Mn2Al3 (P4132) by DFT-r2SCAN → theoretical energy gap 0.00 eV [lab value: Mn2Al3 (phase not stated): band gap 0 eV (metallic, no gap)]
Co4Ni4Pt (I4/mmm, tetragonal) by DFT-r2SCAN → bulk modulus K 226 GPa
CuBeF4 (P21/c, monoclinic) by r²SCAN+U+rVV10 (remark: the magnetic order is undecided) → energy gain of the FM state over the most stable alternative spin configuration 0.0 meV per magnetic atom
FeSi (Pm-3m, cubic) by DFT-r2SCAN → density 6.87 g/cm^3, energy above the convex hull of competing phases 7 meV per atom, cohesive energy of the solid 4.94 eV/atom, electronic density of states at the Fermi level N(EF) 0.13 per eV per atom [lab value: FeSi (cubic, P213): density 6.1 g/cm³ (298 K)]